1. ZrTa [Cmmm], (010) surface plane, 14.3 Å thick film: PBE density of states at the Fermi energy 1.524 states/eV per atom
2. Si$_2$CGe [R3m]: PBEsol density of states at the Fermi energy 0.218 states/eV per atom, ⟨v$_F$⟩ 7.278 10⁵ m/s
3. VCoCu [Imm2], (010) surface plane, 7.0 Å thick film: PBEsol density of states at the Fermi energy 1.342 states/eV per atom
4. BaSi [Cmcm], (001) surface, 10.2 Å film: LDA density of states at the Fermi energy 0.713 states/eV per atom
5. TaSnSe4 [P2/m], sheet, 1 layer: LDA density of states at the Fermi energy 0.499 states/eV per atom
6. Ni$_2$AlAs [Pmn2$_1$], (100) surface plane, 10.6 Å thick film: PBE density of states at the Fermi energy 0.496 states/eV per atom
7. rock-salt TiN, (110) surface plane, 8.9 Å thick film: PBE density of states at the Fermi energy 0.375 states/eV per atom
8. CdIn [Cmmm], (010) surface, 18.9 Å film: PBEsol (remark: doubtful) density of states at the Fermi energy 0.434 states/eV per atom
9. RuCo$_2$ [P$\bar{3}$m1], (0001) surface plane, 6.1 Å thick film: PBE (remark: not the ground state) density of states at the Fermi energy 1.345 states/eV per atom, spin polarization near the Fermi level -23.29 %, largest atomic spin magnetic moment 1.316 μB
10. AgSi$_4$ [Fmmm], (100) surface plane, 7.4 Å thick film: PBEsol (remark: doubtful) density of states at the Fermi energy 0.248 states/eV per atom
11. W$_2$Re [Fmmm], (001) surface plane, 19.8 Å thick film: revPBE density of states at the Fermi energy 0.833 states/eV per atom
12. NbSSe [P63mc], sheet, 2 layers: PBE+rVV10L density of states at the Fermi energy 0.980 states/eV per atom